[DFT (PBE)] disilver oxide (Ag₂O) in P4₂/nnm, #134, substitutional H on the O site, 1-in-8 doping, with -1.6% equibiaxial strain parallel to (001) (remark: doubtful): substitution energy = 1.30 eV
[SevenNet-0+D3(BJ) (machine-learned potential)] HfSSe in P2/m, #10, substitutional Nb on the Hf site (next to 4 S and 2 Se), biaxial strain: -3%, strain plane: (100) ({0001} in the hexagonal basis), doping level: 1 in 8: substitution energy = 1.91 eV
[SevenNet-0 (machine-learned potential)] ordered In₀.₅Al₁.₅O₃ in R3, #146, substitutional Sn on the In site, 1 in every 4 substituted: substitution energy = 0.85 eV
[r2SCAN+SOC] TaNbC in C2/m, #12, substitutional P on the C site, 1-in-8 doping, with +1.5% equibiaxial strain parallel to (112̄0) (remark: doubtful: it includes the strain energy of another functional's geometry): substitution energy = 1.47 eV
[MACE-MPA-0 (machine-learned potential)] chalcopyrite copper aluminum selenide, substitutional Cl on the Se site, 1 in every 16 substituted: substitution energy = 0.44 eV
[SCAN] VNb₂CN₂ in P6̄m2, #187, substitutional Sb on the vanadium site, 1 in every 4 substituted (remark: doubtful: it includes the strain energy of another functional's geometry): substitution energy = 6.22 eV
[SevenNet-0 (machine-learned potential)] caesium hexafluoroaluminate (Cs₃AlF₆) in Fm3̄m, #225, substitutional O on the F site, 1 in every 24 substituted: substitution energy = 3.95 eV
[DFT (r2SCAN)] ordered Ge₀.₇₅Si₀.₂₅O₂ in C2, #5, substitutional Al on the Ge site (site 2 of 2), 1 in every 6 substituted (remark: doubtful): substitution energy = -1.14 eV
[DFT (PBEsol)] RhAl2 in Fm-3m, Ni substituting for Al, 1 in 16 (remark: doubtful): substitution energy = 1.51 eV
[rev-vdW-DF2] NbWS₃Te in P3m1, #156, substitutional Ga on the Nb site, 1 in every 4 substituted (remark: doubtful: it includes the strain energy of another functional's geometry): substitution energy = 1.97 eV
[DFT (PBEsol)] Sn₃Si₃CGe₅ in P3m1, #156, substitutional Sb on the Ge site (site 3 of 5), 1 in every 15 substituted: substitution energy = 0.86 eV
[SevenNet-l3i5 (machine-learned potential)] ordered Ge₁.₅Si₁.₅N₄ in Pm, #6, substitutional Sn on the Si site (site 2 of 3), 1 in every 6 substituted: substitution energy = 3.91 eV
[PET-OMat-S (machine-learned potential)] TiSi in Cmmm, V substituting for Ti, under +1.2% of biaxial strain in the (100) plane, 1 in 16: substitution energy = 0.54 eV
[PET-MAD-S 1.6 (machine-learned potential)] InSnO₃Br in Pmmm, #47, substitutional Ga on the Sn site, 1 in every 4 substituted: substitution energy = 1.90 eV
[DFT-LDA] ordered Sn₀.₁₂₅Ge₀.₈₇₅ in P3m1, #156, substitutional In on the Sn site, 1 in every 4 substituted (remark: doubtful: it includes the strain energy of another functional's geometry): substitution energy = 0.22 eV
[DFT (PBE)] TiSiC2 in P3m1, P substituting for C (site 8 of 8), 1 in 24: substitution energy = -0.11 eV